Q: What does PBEsol ΔSCF on r2SCAN geometries give for an interstitial H atom in 2H-WSe2 (2H polytype, at the measured lattice, charge +1, atom: W with 1 H at 1.91 Å and 6 Se at 2.52 to 2.55 Å, 1.9 Å from the defect) (remark: such values missed their lab check, which had only other elements)?
A: The core-level W 4f binding-energy shift (relative to the perfect crystal) is 0.67 eV.

Q: What does HSE06 ΔSCF on r2SCAN geometries give for N replacing S in 2H-WS2 (2H polytype, at the measured lattice, charge -1, atom: W with 1 N at 2.03 Å and 5 S at 2.41 to 2.42 Å, 2.0 Å from the defect) (remark: such values missed their lab check, which had only other elements)?
A: The core-level W 4f binding-energy shift (relative to the perfect crystal) is -0.43 eV.